Calculations on Y2NiAl6Si4 [R-3m] with r2SCAN yield a spectral reflectance R(λ) at 450 nm of 46 %, a spectral reflectance R(λ) at 550 nm of 48 %, a spectral reflectance R(λ) at 633 nm of 54 % and a spectral reflectance R(λ) at 650 nm of 53 %. With r²SCAN+rVV10, we obtain for the 121Sb Mössbauer resonance in Ba4Sb2F [No. 139] a δ(Sb) relative to InSb of 1.25 mm/s, an eQV_zz(Sb) of 2.49 mm/s, a principal EFG component Vzz at the Sb site of -5.68 ×10²¹ V/m² and a η of the EFG at Sb of 0.00. With r2SCAN, we obtain for AmMgH4 [No. 36] an atomic volume of 11 Å^3/atom. Calculations on MnBe2 [No. 194] with r2SCAN yield an elastic stiffness constant C11 of 308 GPa, an elastic stiffness constant C12 of -3.3 GPa, an elastic stiffness constant C13 of 1.5 GPa, an elastic stiffness constant C33 of 317 GPa and an elastic stiffness constant C44 of 151 GPa. With r2SCAN, we obtain for La2MgZn5 [Cmcm] a Zn–Zn nearest-neighbor distance of 2.56 angstrom, a dNN(Mg–Zn) of 2.70 angstrom and a dNN(La–Zn) of 3.17 angstrom. Calculations on Na4Ce3SnS8 [No. 166] with r2SCAN yield a N(EF) with SOC of 0.95 per eV per atom. Calculations on Pt2RhIn [I-4m2] with r2SCAN yield a site-resolved magnetic moment (Rh) of 0.52 Bohr magnetons. With r2SCAN, we obtain for EuZnSi [No. 194] a shear modulus μ of 48.3 GPa, a Young modulus of 114 GPa, a Poisson's ratio of 0.18, a crystal density of 6.17 g cm⁻³, a K of 56.9 GPa and an elastic anisotropy (universal index) of 0.51. Calculations on Ca2Rh3Si [No. 166] with r2SCAN yield a width of the hyperbolic region of 0.00 eV and a mean interband ε″ (800–2500 nm) of 32. Calculations on Hf8MnCo2 [No. 12] with r2SCAN yield an atomic volume of 19 Å^3/atom. Calculations on HgCdGeSe4 [I-4] with r²SCAN + spin-orbit coupling yield a valence-band ΔSO of 0.34 eV, a VB spin splitting of 0.00 meV, a linear-in-k valence-band spin-splitting parameter of 0.19 eV Å and a conduction-band spin splitting Δc of 0.00 meV. Calculations on Pd3Bi [I4/mmm] with r2SCAN yield a spectral reflectance R(λ) at 450 nm of 57 %, a spectral reflectance R(λ) at 550 nm of 60 %, a spectral reflectance R(λ) at 633 nm of 59 % and a spectral reflectance R(λ) at 650 nm of 59 %.